Relaxed structures from a DFT study of interstitial H near the interface of Si2N2O on Si(001)

They can include metastable forms and reference structures, such as a clean host or a free molecule. Learned potentials proposed many of the starting structures, and made any amorphous part.

A periodic cell (H9N50O25Si161, net moment 1 μB), relaxed in r2SCAN:
245
Lattice="11.5491 0 0 0 11.5491 0 -0.0578 0.2343 28.0609" pbc="T T T"
N 11.353 0.207 0.149
O 7.35 7.518 0.107
N 3.468 3.37 0.369
Si 6.734 11.268 0.505
Si 9.483 3.889 0.71
Si 9.732 0.045 0.929
Si 1.392 0.344 0.906
Si 5.88 7.661 0.871
Si 1.347 7.78 0.909
Si 5.038 3.709 1.007
Si 10.459 7.805 1
Si 2.038 4.047 1.146
H 6.616 1.03 1.256
Si 1.881 9.822 2.05
Si 9.598 5.861 2.073
Si 5.953 9.667 2.109
Si 9.411 2.023 2.211
Si 5.554 5.748 2.19
Si 9.751 9.671 2.267
Si 1.568 2.126 2.42
Si 1.888 6.001 2.378
Si 5.531 2.017 2.472
Si 7.616 5.824 3.448
Si 3.876 9.811 3.384
Si 7.552 2.009 3.646
Si 11.437 5.794 3.608
Si 7.771 9.637 3.582
Si 0.077 9.763 3.635
Si 3.571 2.037 3.697
Si 11.242 2.054 3.73
Si 3.791 5.973 3.705
Si 7.653 0.041 4.938
Si 3.751 0.071 4.936
Si 7.63 3.965 4.927
Si 7.655 7.717 4.919
Si 11.501 7.782 4.934
Si 3.833 7.943 4.926
Si 11.463 0.098 5.02
Si 3.725 3.991 4.991
Si 11.409 3.96 5.053
Si 1.858 0.084 6.337
Si 5.705 0.084 6.276
Si 1.824 3.957 6.346
Si 5.696 3.968 6.28
Si 1.887 7.813 6.291
Si 5.737 7.825 6.308
Si 9.57 7.769 6.313
Si 9.537 0.062 6.354
Si 9.495 3.967 6.366
Si 5.722 2.033 7.627
Si 1.875 2.023 7.676
Si 9.544 2.016 7.681
Si 1.868 5.879 7.667
Si 5.698 5.871 7.659
Si 9.549 5.869 7.717
Si 1.844 9.714 7.687
Si 5.722 9.743 7.678
Si 9.538 9.693 7.703
Si 3.808 2.043 9.008
Si 7.621 2.025 9.028
Si 11.487 2.02 9.02
Si 3.781 5.838 9.031
Si 11.505 5.84 9.031
Si 7.611 5.858 9.049
Si 3.789 9.731 9.033
Si 7.619 9.74 9.069
Si 11.482 9.704 9.051
Si 3.791 7.773 10.348
Si 3.806 0.143 10.376
Si 7.629 0.137 10.42
Si 11.497 0.111 10.383
Si 3.787 3.922 10.43
Si 7.631 3.92 10.426
Si 11.509 3.919 10.419
Si 11.508 7.749 10.366
Si 7.61 7.786 10.378
Si 9.582 0.121 11.743
Si 1.885 0.178 11.733
Si 5.688 7.74 11.723
Si 9.572 7.749 11.666
Si 1.888 7.774 11.713
Si 5.698 0.142 11.782
Si 1.866 3.912 11.828
Si 5.706 3.895 11.803
Si 9.58 3.908 11.78
Si 5.672 9.691 12.996
Si 9.597 9.674 12.968
Si 1.886 9.758 12.965
Si 5.725 5.827 13.126
Si 1.901 5.884 13.127
Si 9.547 5.872 13.075
Si 9.633 1.994 13.191
Si 1.869 2.008 13.271
Si 5.699 2.022 13.264
Si 7.641 9.555 14.218
Si 3.754 9.709 14.349
Si -0.018 9.835 14.287
Si 11.472 5.997 14.396
Si 7.712 1.947 14.537
Si 3.833 5.809 14.519
Si 7.654 5.785 14.483
Si 3.771 1.995 14.716
Si 11.498 2.045 14.698
Si 7.642 11.378 15.604
Si 3.771 7.812 15.726
Si 7.584 7.759 15.742
Si -0.028 8.002 15.668
Si -0.007 4.193 15.85
Si 7.809 3.895 15.91
Si 3.784 11.452 15.916
Si 11.428 11.499 15.947
Si 3.801 4.009 16.092
Si 9.552 8.223 16.904
Si 5.831 10.7 16.901
Si 1.849 7.869 17.08
Si 5.641 8.185 17.073
Si 5.891 3.678 17.233
Si 9.359 11.121 17.165
Si 9.733 4.416 17.32
Si 1.796 4.645 17.322
Si 1.818 11.109 17.26
O 9.291 1.019 17.988
N 1.694 6.303 18.024
N 1.9 9.448 17.978
N 9.102 9.589 18.052
N 6.086 2.202 18.266
H 10.078 3.35 18.285
O 5.317 7.277 18.445
O 1.49 3.51 18.489
Si 9.771 6.574 18.452
N 1.933 0.665 18.604
N 6.311 4.701 18.629
Si 6.157 0.503 18.724
N 8.259 7.143 19.082
Si 1.737 2.21 19.414
Si 5.506 5.983 19.432
Si 8.859 1.469 19.473
Si 6.649 3.271 19.508
Si 8.305 8.838 19.472
N 11.029 7.031 19.628
N 4.866 11.215 19.612
Si 3.322 0.344 19.707
Si 1.126 6.548 19.678
Si 1.66 9.448 19.682
N 7.51 0.482 19.858
H 7.924 6.664 19.913
O 6.827 9.382 19.933
N 3.383 2.056 19.955
N 8.25 3.023 19.964
N 4.112 5.139 20
O 0.082 9.642 20.033
N 2.121 7.904 20.334
O 10.141 1.179 20.423
N 2.525 10.625 20.594
Si 4.126 3.414 20.662
Si 10.854 8.378 20.711
Si 5.522 10.006 20.748
O 5.718 3.122 20.849
N 1.347 5.312 20.788
O 6.275 6.468 20.844
N 0.826 2.489 20.935
N 9.235 8.756 20.933
Si 3.007 5.472 21.25
N 4.741 8.586 21.442
Si 7.515 0.325 21.571
Si 10.863 2.07 21.577
Si 8.448 3.261 21.68
O 10.06 3.496 21.781
Si 1.353 3.899 21.787
Si 3.087 8.125 21.806
N 3.069 3.876 21.88
N 6.052 11.127 21.983
H 7.703 4.425 22.136
Si 5.919 7.443 22.125
O -0.007 8.146 22.168
Si 2.436 10.775 22.266
N 8.747 10.962 22.289
N 8.063 1.755 22.472
N 3.063 6.58 22.526
Si 8.699 9.279 22.465
O 3.632 11.733 22.683
N 7.19 8.455 22.76
O 1.095 11.423 22.835
N 2.597 9.258 22.98
Si 5.146 0.321 23.2
N 10.778 1.417 23.196
Si 9.175 0.693 23.365
N 5.192 2.031 23.393
H 6.073 2.525 23.415
N 0.82 4.251 23.441
N 5.387 6.384 23.491
Si 11.107 8.041 23.726
H 6.835 8.768 23.664
Si 0.841 1.086 23.879
O 7.928 5.996 23.906
N 10.518 6.475 23.933
N 9.759 9.107 23.882
N 2.234 2.118 23.96
Si 3.778 5.972 24.004
Si 3.903 2.604 24.319
Si 11.32 5.087 24.422
N 3.511 4.309 24.451
Si 2.184 9.348 24.632
Si 1.908 3.665 24.668
Si 6.509 5.943 24.657
Si 9.209 5.915 24.841
N 0.884 8.188 24.827
N 5.399 11.336 24.792
N 8.563 11.53 24.845
H 1.744 10.672 24.948
N 9.884 4.329 25.015
H 5.205 10.388 25.089
O 6.474 4.457 25.309
Si 9.253 10.009 25.251
O 0.612 0.733 25.447
N 3.208 6.775 25.429
O 3.446 9.295 25.725
O 6.44 7.107 25.802
N 0.653 5.534 25.882
Si 1.508 6.975 25.882
N 4.157 2.064 25.994
Si 5.439 0.938 26.058
N 6.902 1.9 26.127
O 8.12 9.166 26.077
O 10.488 10.468 26.216
Si 8.311 0.932 26.286
N 9.826 1.717 26.284
N 1.646 3.245 26.338
O 8.921 6.66 26.261
Si 9.776 3.406 26.437
Si 11.015 0.461 26.52
Si 6.88 3.556 26.627
Si 7.717 7.701 26.613
Si 3.541 7.954 26.655
Si 2.957 2.447 27.16
N 8.383 3.86 27.342
Si 0.788 4.417 27.255
N 1.976 7.684 27.395
O 5.516 11.566 27.413
N 10.79 3.945 27.703
O 5.83 4.029 27.711
O 4.707 8.054 27.735
H 9.994 8.217 27.654
O 2.429 1.03 27.818
N 8.283 11.636 27.837

A periodic cell (H9N50O25Si161, charge +1), relaxed in r2SCAN:
245
Lattice="11.5491 0 0 0 11.5491 0 -0.0578 0.2343 28.0609" pbc="T T T"
O 7.352 7.493 0.102
N 11.334 0.22 0.168
N 3.476 3.358 0.364
Si 6.65 11.143 0.485
Si 9.48 3.919 0.708
Si 1.384 0.339 0.904
Si 5.042 3.782 0.939
Si 5.885 7.623 0.854
Si 1.354 7.775 0.902
Si 9.724 0.074 0.98
Si 10.468 7.809 0.989
Si 2.042 4.045 1.141
H 6.017 0.9 1.416
Si 1.881 9.815 2.04
Si 9.608 5.875 2.077
Si 5.959 9.594 2.147
Si 9.482 2.06 2.222
Si 5.561 5.753 2.213
Si 9.763 9.669 2.264
Si 1.607 2.115 2.41
Si 5.681 2.101 2.405
Si 1.896 5.997 2.373
Si 3.864 9.788 3.39
Si 7.637 5.828 3.454
Si 3.66 1.975 3.614
Si 11.45 5.79 3.608
Si 7.8 9.631 3.591
Si 0.089 9.758 3.634
Si 7.646 2.011 3.661
Si 11.302 2.053 3.746
Si 3.791 5.963 3.706
Si 3.796 0.053 4.928
Si 3.79 3.95 4.942
Si 7.667 3.976 4.937
Si 7.67 7.713 4.931
Si 11.518 7.776 4.932
Si 3.852 7.924 4.935
Si 7.676 11.584 4.945
Si 11.488 0.089 5.021
Si 11.444 3.961 5.055
Si 1.89 0.08 6.325
Si 5.734 0.076 6.284
Si 1.878 3.924 6.312
Si 5.728 3.958 6.279
Si 1.904 7.806 6.291
Si 5.755 7.819 6.316
Si 9.592 7.765 6.316
Si 9.565 0.057 6.357
Si 9.533 3.961 6.372
Si 5.745 2.026 7.632
Si 1.913 5.855 7.642
Si 1.902 2.012 7.673
Si 9.565 2.01 7.685
Si 5.721 5.862 7.661
Si 9.574 5.864 7.718
Si 1.873 9.71 7.682
Si 5.744 9.736 7.685
Si 9.559 9.688 7.706
Si 3.83 2.036 9.011
Si 7.642 2.019 9.033
Si 11.512 2.013 9.017
Si -0.008 5.823 9.013
Si 3.806 5.831 9.032
Si 7.635 5.85 9.05
Si 3.811 9.726 9.038
Si 11.509 9.701 9.046
Si 7.641 9.734 9.073
Si 3.811 7.766 10.349
Si 3.824 0.138 10.38
Si 7.646 0.131 10.424
Si 11.517 0.106 10.382
Si -0.018 3.912 10.415
Si 3.805 3.917 10.433
Si 7.649 3.915 10.429
Si -0.012 7.738 10.35
Si 7.629 7.778 10.379
Si 9.6 0.116 11.743
Si 1.901 0.174 11.736
Si 5.706 7.734 11.725
Si 9.597 7.739 11.656
Si 1.906 7.769 11.712
Si 5.715 0.138 11.787
Si 1.883 3.908 11.829
Si 5.722 3.891 11.806
Si 9.599 3.903 11.778
Si 5.685 9.686 12.998
Si 9.614 9.666 12.961
Si 1.898 9.753 12.965
Si 5.738 5.823 13.129
Si 1.913 5.88 13.128
Si 9.563 5.868 13.072
Si 9.647 1.991 13.191
Si 1.88 2.005 13.273
Si 5.711 2.019 13.268
Si 7.658 9.548 14.216
Si 3.765 9.706 14.349
Si -0.008 9.832 14.286
Si 11.483 5.996 14.397
Si 7.725 1.945 14.539
Si 3.843 5.807 14.52
Si 7.668 5.781 14.483
Si 3.781 1.993 14.718
Si 11.508 2.045 14.7
Si 7.653 11.373 15.601
Si 3.774 7.81 15.726
Si 7.593 7.755 15.742
Si -0.024 8.001 15.67
Si 7.816 3.893 15.914
Si -0.005 4.193 15.854
Si 3.791 11.45 15.916
Si 11.432 11.498 15.945
Si 3.801 4.008 16.094
Si 9.556 8.223 16.91
Si 5.839 10.696 16.897
Si 1.851 7.87 17.083
Si 5.646 8.182 17.07
Si 5.892 3.676 17.231
Si 9.364 11.121 17.169
Si 9.735 4.417 17.328
Si 1.794 4.648 17.328
Si 1.821 11.109 17.257
O 9.293 1.016 17.996
N 1.688 6.306 18.03
N 1.901 9.449 17.979
N 9.102 9.59 18.055
N 6.083 2.199 18.266
H 10.08 3.349 18.29
O 5.315 7.275 18.441
O 1.485 3.513 18.494
Si 9.768 6.578 18.461
N 1.927 0.665 18.602
N 6.305 4.698 18.63
Si 6.154 0.501 18.721
N 8.257 7.149 19.09
Si 1.727 2.209 19.415
Si 5.501 5.982 19.428
Si 8.853 1.466 19.478
Si 6.641 3.268 19.509
Si 8.299 8.844 19.474
N 11.02 7.041 19.643
N 4.856 11.215 19.602
Si 3.315 0.347 19.704
Si 1.115 6.555 19.681
Si 1.652 9.455 19.682
N 7.503 0.48 19.864
H 7.917 6.669 19.918
O 6.816 9.384 19.929
N 3.372 2.057 19.959
N 8.242 3.022 19.968
N 4.106 5.141 20.002
O 0.074 9.655 20.03
N 2.106 7.911 20.34
O 10.125 1.173 20.442
N 2.517 10.63 20.599
Si 4.117 3.416 20.66
Si 10.845 8.396 20.716
Si 5.51 10.008 20.737
N 1.338 5.314 20.788
O 6.27 6.472 20.84
N 0.813 2.487 20.939
O 5.709 3.121 20.85
N 9.225 8.775 20.942
Si 2.998 5.474 21.249
N 4.728 8.59 21.436
Si 7.499 0.332 21.576
Si 10.849 2.071 21.585
Si 8.435 3.267 21.681
O 10.047 3.498 21.79
Si 1.342 3.901 21.781
Si 3.074 8.13 21.806
N 3.059 3.877 21.883
N 6.032 11.133 21.976
H 7.691 4.434 22.133
Si 5.908 7.451 22.111
O -0.02 8.188 22.182
Si 2.419 10.781 22.269
N 8.719 10.971 22.323
N 8.041 1.766 22.482
N 3.048 6.584 22.525
Si 8.682 9.287 22.475
O 3.608 0.194 22.697
N 7.167 8.473 22.755
O 1.073 11.419 22.846
N 2.594 9.265 22.986
Si 5.13 0.325 23.191
N 10.756 1.423 23.211
Si 9.146 0.71 23.383
N 5.179 2.032 23.402
H 6.049 2.545 23.377
N 0.807 4.253 23.439
N 5.376 6.387 23.476
H 6.773 8.836 23.625
Si 11.099 8.067 23.738
Si 0.815 1.083 23.886
O 7.933 6.037 23.882
N 10.524 6.492 23.932
N 9.735 9.118 23.91
N 2.208 2.116 23.971
Si 3.769 5.974 23.994
Si 3.879 2.608 24.304
Si 11.314 5.097 24.417
N 3.495 4.312 24.454
Si 6.511 5.955 24.624
Si 2.188 9.364 24.637
Si 1.89 3.671 24.668
Si 9.207 5.936 24.825
N 0.876 8.215 24.842
N 5.394 11.339 24.785
N 8.53 11.556 24.883
N 9.871 4.345 25.015
H 1.772 10.696 24.957
H 5.185 10.395 25.086
O 6.509 4.456 25.251
Si 9.213 10.024 25.269
N 3.204 6.781 25.42
O 0.568 0.722 25.455
O 3.452 9.301 25.734
O 6.43 7.096 25.796
N 0.655 5.54 25.877
Si 1.504 6.986 25.874
Si 5.415 0.953 26.033
N 4.132 2.066 25.986
O 8.075 9.19 26.105
N 6.862 1.927 26.155
O 8.922 6.684 26.246
Si 8.27 0.968 26.318
N 9.791 1.733 26.336
N 1.627 3.244 26.341
O 10.416 10.486 26.278
Si 9.759 3.431 26.441
Si 10.982 0.471 26.539
Si 6.869 3.599 26.603
Si 7.703 7.7 26.6
Si 3.542 7.95 26.647
Si 2.938 2.442 27.148
Si 0.783 4.428 27.251
N 8.364 3.88 27.354
N 1.982 7.679 27.394
O 5.474 11.558 27.396
O 5.799 4.17 27.632
H 9.998 8.211 27.645
N 10.779 3.977 27.699
O 4.707 8.044 27.735
O 2.42 1.025 27.814
N 8.178 11.738 27.944

A periodic cell (H9N50O25Si161, charge -1), relaxed in r2SCAN:
245
Lattice="11.5491 0 0 0 11.5491 0 -0.0578 0.2343 28.0609" pbc="T T T"
N 11.37 0.205 0.14
O 7.35 7.546 0.113
N 3.469 3.359 0.373
Si 6.8 11.351 0.521
Si 9.488 3.87 0.723
Si 9.741 0.036 0.901
Si 1.404 0.35 0.912
Si 5.881 7.69 0.897
Si 1.346 7.782 0.921
Si 10.456 7.801 1.014
H 7.005 1.132 1.144
Si 5.042 3.546 1.102
Si 2.049 4.04 1.153
Si 9.593 5.852 2.079
Si 1.882 9.829 2.059
Si 5.946 9.761 2.1
Si 9.349 1.998 2.216
Si 5.557 5.71 2.171
Si 9.741 9.675 2.267
Si 5.384 1.666 2.382
Si 1.555 2.13 2.438
Si 1.894 5.998 2.383
Si 7.599 5.821 3.447
Si 3.88 9.842 3.387
Si 7.418 1.982 3.581
Si 11.436 5.794 3.608
Si 7.754 9.652 3.581
Si 0.068 9.77 3.634
Si 3.553 2.098 3.723
Si 11.204 2.052 3.711
Si 3.804 5.987 3.702
Si 3.721 0.11 4.935
Si 7.641 0.061 4.929
Si 7.589 3.929 4.885
Si 7.639 7.723 4.909
Si 11.491 7.785 4.932
Si 3.82 7.961 4.919
Si 11.447 0.107 5.019
Si 3.691 4.025 5.014
Si 11.387 3.954 5.046
Si 1.84 0.088 6.341
Si 5.687 0.091 6.263
Si 9.519 0.066 6.349
Si 5.676 3.976 6.273
Si 9.457 3.957 6.337
Si 1.877 7.815 6.291
Si 5.722 7.832 6.303
Si 9.553 7.772 6.305
Si 1.794 3.973 6.356
Si 5.707 2.037 7.619
Si 1.857 2.03 7.675
Si 9.53 2.02 7.674
Si 1.838 5.889 7.676
Si 5.682 5.877 7.653
Si 9.525 5.862 7.698
Si 1.825 9.716 7.688
Si 9.525 9.696 7.697
Si 5.707 9.752 7.67
Si 3.795 2.047 9.002
Si 7.606 2.03 9.021
Si 11.471 2.027 9.017
Si 3.763 5.842 9.025
Si 11.474 5.845 9.031
Si 7.595 5.863 9.042
Si 3.775 9.734 9.028
Si 7.604 9.744 9.062
Si 11.465 9.704 9.051
Si 3.778 7.776 10.343
Si 3.793 0.147 10.371
Si 7.619 0.141 10.415
Si 11.483 0.115 10.379
Si 3.774 3.926 10.425
Si 7.619 3.925 10.421
Si 11.493 3.924 10.418
Si 7.599 7.791 10.373
Si 11.487 7.752 10.368
Si 9.57 0.124 11.741
Si 1.874 0.181 11.729
Si 5.676 7.743 11.718
Si 1.874 7.776 11.708
Si 9.556 7.754 11.67
Si 5.687 0.145 11.777
Si 1.854 3.916 11.824
Si 5.694 3.899 11.798
Si 9.566 3.912 11.78
Si 5.663 9.694 12.993
Si 9.587 9.679 12.97
Si 1.877 9.759 12.961
Si 5.717 5.83 13.122
Si 1.893 5.887 13.124
Si 9.537 5.876 13.075
Si 9.623 1.997 13.189
Si 1.859 2.011 13.267
Si 5.69 2.025 13.259
Si 7.631 9.558 14.218
Si 3.746 9.711 14.346
Si -0.025 9.836 14.286
Si 11.465 5.999 14.394
Si 7.702 1.949 14.536
Si 3.826 5.812 14.516
Si 7.644 5.788 14.483
Si 3.764 1.997 14.712
Si 11.491 2.046 14.696
Si 7.634 11.38 15.604
Si 3.768 7.814 15.725
Si 7.579 7.761 15.742
Si -0.032 8.003 15.668
Si -0.009 4.194 15.848
Si 7.804 3.897 15.908
Si 3.778 11.454 15.914
Si 11.426 11.5 15.947
Si 3.799 4.011 16.089
Si 9.549 8.223 16.903
Si 5.825 10.704 16.903
Si 1.848 7.87 17.079
Si 5.638 8.188 17.076
Si 5.888 3.681 17.234
Si 9.355 11.121 17.161
Si 9.731 4.417 17.317
Si 1.797 4.645 17.319
Si 1.817 11.11 17.263
O 9.288 1.021 17.981
N 1.698 6.302 18.022
N 1.9 9.448 17.98
N 9.1 9.59 18.051
N 6.085 2.204 18.266
H 10.077 3.352 18.281
Si 9.773 6.574 18.45
O 5.318 7.279 18.45
O 1.495 3.509 18.486
N 1.937 0.665 18.607
N 6.312 4.704 18.629
Si 6.157 0.504 18.726
N 8.261 7.141 19.083
Si 1.744 2.212 19.415
Si 5.508 5.985 19.436
Si 8.862 1.471 19.468
Si 6.652 3.273 19.506
Si 8.31 8.836 19.474
N 11.035 7.028 19.622
N 4.871 11.215 19.619
Si 3.327 0.343 19.711
Si 1.133 6.545 19.678
Si 1.667 9.445 19.686
N 7.513 0.484 19.854
H 7.928 6.664 19.916
O 6.834 9.382 19.942
N 3.39 2.055 19.955
N 8.253 3.026 19.959
N 4.115 5.139 20
O 0.089 9.636 20.041
N 2.132 7.901 20.333
O 10.151 1.186 20.409
N 2.531 10.622 20.596
Si 4.131 3.414 20.665
Si 10.859 8.369 20.712
O 5.724 3.125 20.847
N 1.353 5.312 20.79
O 6.276 6.468 20.849
Si 5.529 10.007 20.758
N 0.835 2.492 20.932
N 9.242 8.749 20.93
Si 3.013 5.472 21.253
N 4.751 8.585 21.451
Si 7.524 0.323 21.568
Si 10.871 2.071 21.569
Si 8.455 3.26 21.677
O 10.067 3.498 21.77
Si 1.359 3.9 21.794
Si 3.095 8.122 21.81
N 3.074 3.877 21.879
N 6.064 11.127 21.988
H 7.71 4.425 22.133
Si 5.927 7.438 22.14
O -0.001 8.12 22.164
Si 2.446 10.771 22.27
N 8.763 10.959 22.268
N 8.077 1.752 22.463
N 3.075 6.578 22.528
Si 8.71 9.277 22.464
O 3.647 11.722 22.686
N 7.21 8.438 22.769
O 1.108 11.429 22.829
N 2.596 9.253 22.98
Si 5.159 0.321 23.211
N 10.791 1.417 23.183
Si 9.192 0.687 23.352
N 5.196 2.033 23.387
H 6.082 2.518 23.436
N 0.825 4.254 23.443
N 5.393 6.384 23.506
Si 11.111 8.027 23.725
H 6.894 8.698 23.705
Si 0.855 1.092 23.875
O 7.916 5.953 23.933
N 10.508 6.469 23.939
N 9.777 9.108 23.868
N 2.245 2.124 23.95
Si 3.783 5.974 24.015
Si 3.913 2.604 24.328
N 3.516 4.311 24.448
Si 11.323 5.086 24.43
Si 2.181 9.339 24.635
Si 1.915 3.667 24.675
Si 6.5 5.946 24.694
N 0.89 8.171 24.821
N 5.417 11.342 24.8
N 8.588 11.523 24.822
Si 9.207 5.901 24.859
H 1.724 10.658 24.94
N 9.894 4.323 25.021
H 5.243 10.392 25.1
Si 9.283 10.011 25.244
O 0.637 0.742 25.44
O 6.424 4.489 25.397
N 3.215 6.777 25.437
O 3.443 9.297 25.726
O 6.449 7.148 25.797
N 0.66 5.528 25.885
Si 1.514 6.97 25.892
N 4.172 2.065 25.994
Si 5.47 0.95 26.067
N 6.939 1.904 26.092
O 8.154 9.163 26.063
O 10.537 10.466 26.179
Si 8.341 0.922 26.265
N 9.853 1.716 26.256
N 1.657 3.242 26.338
O 8.916 6.653 26.273
Si 9.79 3.398 26.444
Si 11.039 0.462 26.514
Si 7.727 7.716 26.627
Si 6.886 3.537 26.667
Si 3.543 7.961 26.668
Si 2.97 2.443 27.17
N 8.4 3.862 27.341
Si 0.797 4.409 27.266
N 1.975 7.689 27.399
O 5.572 11.606 27.427
N 10.801 3.931 27.713
O 4.709 8.066 27.744
H 9.999 8.214 27.664
O 2.429 1.022 27.807
O 5.862 3.884 27.812
N 8.344 11.582 27.771

A periodic cell (H9N50O25Si161, charge +1), relaxed in r2SCAN:
245
Lattice="11.5491 0 0 0 11.5491 0 -0.0578 0.2343 28.0609" pbc="T T T"
O 7.356 7.491 0.099
N 11.312 0.234 0.162
N 3.494 3.335 0.387
Si 6.54 11.478 0.649
Si 9.482 3.919 0.712
Si 5.891 7.641 0.849
Si 1.362 0.34 0.877
Si 5.098 3.731 0.916
Si 1.348 7.779 0.891
Si 9.69 0.1 0.976
Si 10.464 7.815 0.982
Si 2.059 4.055 1.131
Si 1.865 9.821 2.027
Si 5.851 1.824 2.084
Si 9.615 5.877 2.072
Si 5.978 9.652 2.088
Si 9.511 2.063 2.245
Si 5.589 5.736 2.183
Si 9.748 9.678 2.245
Si 1.589 2.112 2.381
Si 1.904 6.009 2.363
Si 3.789 2.151 3.291
Si 3.891 9.769 3.316
Si 7.643 5.823 3.446
Si 7.623 1.993 3.612
Si 11.459 5.786 3.597
Si 7.786 9.616 3.574
Si 0.077 9.746 3.618
Si 3.82 6.011 3.664
Si 11.326 2.049 3.766
H 3.794 1.352 4.665
Si 7.669 3.949 4.899
Si 3.821 3.991 4.856
Si 7.679 7.705 4.919
Si 11.52 7.768 4.923
Si 3.859 7.946 4.933
Si 7.701 11.573 4.914
Si 11.494 0.067 5.014
Si 11.458 3.962 5.053
Si 3.828 11.347 5.061
Si 5.737 3.938 6.239
Si 1.915 3.897 6.261
Si 9.531 3.943 6.349
Si 1.909 7.784 6.28
Si 5.769 7.801 6.308
Si 9.596 7.75 6.309
Si 5.805 11.577 6.321
Si 1.868 11.588 6.357
Si 9.571 11.593 6.352
Si 5.745 2.016 7.617
Si 1.934 5.822 7.617
Si 5.723 5.836 7.643
Si 1.925 2.003 7.658
Si 9.573 1.999 7.673
Si 9.578 5.843 7.702
Si 1.877 9.664 7.703
Si 5.771 9.689 7.714
Si 9.568 9.672 7.7
Si 3.84 2.021 9.009
Si 7.649 2.009 9.02
Si 11.524 2.002 9
Si 0.004 5.799 8.989
Si 3.815 5.815 9.022
Si 7.64 5.833 9.036
Si 3.822 9.707 9.047
Si 7.666 9.712 9.09
Si 11.508 9.682 9.054
Si -0.005 7.71 10.343
Si 3.831 0.125 10.381
Si 7.653 0.123 10.42
Si 11.526 0.097 10.374
Si -0.009 3.898 10.406
Si 3.811 3.905 10.429
Si 7.653 3.902 10.422
Si 3.819 7.745 10.351
Si 7.639 7.753 10.381
Si 9.608 0.111 11.738
Si 1.906 0.165 11.735
Si 5.714 7.72 11.726
Si 9.607 7.718 11.656
Si 1.91 7.755 11.71
Si 5.722 0.129 11.786
Si 1.888 3.897 11.825
Si 5.729 3.88 11.803
Si 9.606 3.891 11.77
Si 1.899 9.742 12.962
Si 5.689 9.676 12.996
Si 9.619 9.655 12.953
Si 5.742 5.811 13.13
Si 1.916 5.868 13.128
Si 9.569 5.852 13.074
Si 9.651 1.983 13.189
Si 1.884 1.997 13.272
Si 5.715 2.012 13.267
Si 7.663 9.542 14.212
Si 3.767 9.7 14.346
Si -0.007 9.827 14.285
Si 11.488 5.989 14.4
Si 7.729 1.94 14.538
Si 3.846 5.8 14.521
Si 7.673 5.772 14.484
Si 3.783 1.989 14.718
Si 11.511 2.042 14.701
Si 7.655 11.368 15.599
Si 7.594 7.75 15.74
Si 3.773 7.806 15.726
Si -0.026 7.998 15.672
Si 7.818 3.887 15.917
Si -0.004 4.189 15.859
Si 3.792 11.445 15.915
Si 11.432 11.495 15.945
Si 3.801 4.005 16.096
Si 9.553 8.221 16.913
Si 5.841 10.694 16.899
Si 1.85 7.87 17.086
Si 5.645 8.18 17.068
Si 5.89 3.674 17.233
Si 9.362 11.121 17.172
Si 9.734 4.417 17.333
Si 1.793 4.649 17.334
Si 1.821 11.11 17.259
O 9.285 1.013 18.001
N 1.683 6.309 18.032
N 1.901 9.451 17.98
N 9.098 9.591 18.055
N 6.08 2.199 18.267
H 10.081 3.347 18.293
O 5.312 7.273 18.436
O 1.484 3.513 18.498
Si 9.764 6.582 18.469
N 1.927 0.667 18.602
N 6.302 4.699 18.628
Si 6.152 0.501 18.726
N 8.253 7.155 19.093
Si 1.722 2.21 19.421
Si 5.496 5.983 19.427
Si 8.848 1.466 19.485
Si 6.638 3.27 19.51
Si 8.293 8.85 19.479
N 11.015 7.05 19.647
N 4.853 11.218 19.603
Si 3.312 0.35 19.708
Si 1.109 6.561 19.685
Si 1.649 9.461 19.684
N 7.497 0.483 19.873
H 7.909 6.675 19.919
O 6.81 9.389 19.929
N 3.368 2.058 19.964
N 8.239 3.024 19.969
N 4.101 5.142 20.001
O 0.07 9.663 20.025
N 2.1 7.917 20.341
O 10.12 1.173 20.445
N 2.513 10.636 20.604
Si 4.112 3.418 20.664
Si 10.841 8.409 20.719
Si 5.506 10.014 20.745
O 5.705 3.125 20.85
N 1.331 5.318 20.787
O 6.265 6.478 20.835
N 0.805 2.49 20.942
N 9.221 8.79 20.944
Si 2.992 5.477 21.247
N 4.72 8.595 21.434
Si 7.488 0.342 21.589
Si 10.842 2.073 21.591
Si 8.43 3.275 21.683
O 10.042 3.502 21.79
Si 1.335 3.905 21.784
Si 3.068 8.135 21.808
N 3.052 3.881 21.881
N 6.022 11.139 21.987
H 7.689 4.447 22.128
Si 5.902 7.459 22.106
O -0.026 8.206 22.185
Si 2.413 10.786 22.276
N 8.709 10.983 22.337
N 8.032 1.778 22.488
N 3.043 6.588 22.522
Si 8.676 9.3 22.48
O 3.603 0.191 22.718
N 7.157 8.489 22.747
O 1.066 11.427 22.845
N 2.586 9.268 22.988
Si 5.124 0.328 23.213
N 10.746 1.43 23.217
Si 9.131 0.724 23.402
N 5.169 2.038 23.392
H 6.045 2.542 23.399
N 0.8 4.262 23.44
N 5.372 6.395 23.468
H 6.755 8.86 23.61
Si 11.092 8.082 23.742
Si 0.806 1.09 23.889
O 7.937 6.073 23.865
N 10.525 6.504 23.931
N 9.725 9.13 23.915
N 2.197 2.126 23.969
Si 3.767 5.981 23.99
Si 3.871 2.615 24.298
N 3.49 4.321 24.447
Si 11.307 5.106 24.417
Si 6.516 5.973 24.61
Si 2.186 9.372 24.64
Si 1.886 3.681 24.667
Si 9.202 5.953 24.818
N 0.87 8.228 24.846
N 5.389 11.355 24.813
N 8.511 11.573 24.901
N 9.861 4.36 25.015
H 1.775 10.708 24.955
H 5.192 10.411 25.119
O 6.542 4.469 25.22
Si 9.195 10.039 25.274
N 3.199 6.788 25.413
O 0.559 0.728 25.457
O 3.448 9.306 25.737
O 6.424 7.106 25.786
N 0.652 5.547 25.876
Si 1.501 6.994 25.869
N 4.121 2.086 25.976
Si 5.403 0.974 26.062
N 6.848 1.956 26.149
O 8.064 9.2 26.107
O 8.914 6.694 26.24
N 9.778 1.746 26.325
N 1.632 3.256 26.345
O 10.4 10.496 26.282
Si 8.245 0.985 26.355
Si 9.748 3.441 26.441
Si 10.961 0.483 26.533
Si 6.864 3.626 26.59
Si 7.694 7.711 26.596
Si 3.543 7.953 26.644
Si 2.936 2.441 27.145
Si 0.78 4.435 27.248
N 8.355 3.889 27.365
N 1.98 7.682 27.39
O 5.432 11.654 27.456
O 5.77 4.247 27.572
H 10.004 8.197 27.633
N 10.777 3.984 27.698
O 4.704 8.037 27.734
O 2.405 1.023 27.799
N 8.133 0.286 27.997
